Computed values

Calculations on B2PAs (I-42d, No. 122) (+1.6% strain along the [001] axis, no transverse cell relaxation) with DFT (PBEsol) yield an electron band mass of 0.30 m0.